Simulation summary

InAlP2 (space group P-4m2), Sn on Al's site; DD-RSH-CAM (remark: a lower state may be missing; a charge may not be stable; a further charge may be stable; this method missed its lab check); lowest thermodynamically stable charge state: -1 e
hexagonal lanthanum(III) oxide, Ir substituting for La; r2SCAN with HSE06 band edges (remark: a further charge may be stable); lowest thermodynamically stable charge state: -4 e
YAG (Y3Al5O12) (space group Ia-3d), interstitial Cl; r2SCAN with HSE06 band edges (remark: a lower state may be missing; the guest may have taken a host atom's site); lowest thermodynamically stable charge state: -1 e
MgZn3Se4 (space group P-43m, cubic), Mo substituting for Mg, ordered alloy; r2SCAN with HSE06 band edges (remark: a charge may not be stable); lowest thermodynamically stable charge state: -1 e